Calculated properties

formula & space group & case & theory & remark & result & experiment \\
\hline
(100) VTaO$_5$ surface & Pmn2$_1$ & film thickness 5.6 Å & r2SCAN & - & electron affinity (EA) 4.7 eV & - \\
(110) ReTe$_2$ surface & Pa$\bar{3}$ & film thickness 9.2 Å & PBEsol & - & density of states N(E) averaged over approximately E$_F$ ± 0.2 eV 0.709 states/eV per atom & - \\
Al$_2$InScN$_4$ & I$\bar{4}$ & Sn at the In position (SnIn), substituted fraction x = 1/4 & LDA & doubtful: it includes the strain energy of another functional's geometry & substitution energy E$_{sub}$ 1.7 eV & - \\
(11$\bar{2}$0) ordered HgSe$_{0.5}$Te$_{0.5}$ surface & P3m1 & film thickness 4.6 Å & PBE & - & electron affinity (EA) 3.9 eV & - \\
CuPt-ordered In$_{0.5}$Ga$_{0.5}$Sb & - & - & PBE & - & lattice parameter a 4.546 Å; lattice parameter c 22.31 Å; calculated density 5.342 g/cm³; mean nearest-neighbor separation 2.741 Å; average bond length from Sb to its 4 closest atoms 2.787 Å & - \\
Sn$_2$ZrGeO$_8$ & Pm & - & PBEsol & - & cell volume per atom 12 Å³ per atom & - \\
Na6ZnGe2 & C2/m & (010) surface, 5.2 Å film & vdW-DF & - & density of states N(E) averaged over approximately E$_F$ ± 0.2 eV 0.216 states/eV per atom & - \\
Na4CaCS & P-6m2 & P substituting for S, 1 in 4 & LAK & - & density of states N(E) averaged over approximately E$_F$ ± 0.4 eV 0.222 states/eV per atom & - \\
(001) Cd surface & I4/mmm & film thickness 7.2 Å & WC & doubtful: it includes the strain energy of another functional's geometry & surface energy γ 0.9 J/m² & Cd (phase not stated): mean surface energy 0.67 J/m² (573 K) \\
TiSi & Cmmm & - & MACE-MPA-0 (machine-learned potential) & - & cell volume per atom 14 Å³ per atom & - \\
HfTe2 & P-3m1 & sheet, 3 layers & PBE+D3(BJ) & - & energy of cleavage 0.5 J/m² & - \\
(11$\bar{2}$0) CSi$_2$ surface & P3m1 & film thickness 4.8 Å & non-SCC DFTB (tight binding) & - & surface energy γ 1.5 J/m² & - \\
(100) ordered Ta$_{0.25}$Nb$_{0.75}$N surface & Imm2 & film thickness 4.4 Å & PET-MAD-S 1.6 (machine-learned potential) & - & surface energy γ 2.6 J/m² & - \\
(10$\bar{1}$1) FeNi surface & R$\bar{3}$m & film thickness 4.3 Å & PBEsol & - & mean nearest-neighbor separation 2.385 Å; z$_{max}$ − z$_{min}$ of the slab's atomic positions 3.367 Å; smallest interatomic separation 2.383 Å & - \\
(010) NiPdGeSi surface & Pmc2$_1$ & film thickness 17.7 Å & PBE & - & density of states N(E) averaged over approximately E$_F$ ± 0.2 eV 0.375 states/eV per atom & - \\
CuSnO2 & P4mm & sheet, 2 layers & PBEsol+D3 & doubtful & work function φ 5.1 eV & - \\
ordered GaSe$_{0.875}$S$_{0.125}$ & Cm & two-dimensional structure, 2L & PBE+D3(BJ) & - & mean nearest-neighbor separation 2.446 Å; vertical height h between the lowest and highest atoms 12.80 Å; average spacing between adjacent layers 7.936 Å & - \\
ordered In$_{0.75}$Ga$_{0.25}$N & P3m1 & neutral interstitial Ga (Ga$_{i}$), 32-atom cell, chemical potentials of the pure elements & r2SCAN+D3(BJ) & doubtful: it includes the strain energy of another functional's geometry & E$_{form}$ 4.6 eV & - \\
WZnO$_4$ & P2/c & - & LAK & - & theoretical direct band gap 3.295 eV & - \\
(100) ordered Ge$_{0.2}$Si$_{0.8}$ surface & C2/m & 11.3-Å-thick slab passivated with hydrogen & PBEsol & - & surface energy referenced to the bulk and molecular H$_2$ 0.206 J/m² & - \\
GeSb$_2$Se$_2$Te$_2$ & R3m & - & rev-vdW-DF2 & - & lattice parameter a 4.155 Å; lattice parameter c 39.72 Å; calculated density 6.117 g/cm³; mean nearest-neighbor separation 2.888 Å; average spacing between adjacent layers 13.24 Å & - \\
GaIn$_3$Se$_2$S$_2$ & P3m1 & I at the S position (IS) (site 1 of 2), x_I = 12.5% & PBEsol0 & - & theoretical widest DOS gap near the Fermi level E$_F$ 0.768 eV; theoretical energy gap between occupied and unoccupied states 0.000 eV & - \\
normal spinel Mg2SnO4 & Fd-3m & neutral Mg vacancy, 28-atom cell, from the pure elements & PBEsol & - & E$_{form}$ 9.4 eV & - \\
chalcopyrite MgSiAs$_2$ & - & - & LDA & - & cell volume per atom 23 Å³ per atom & - \\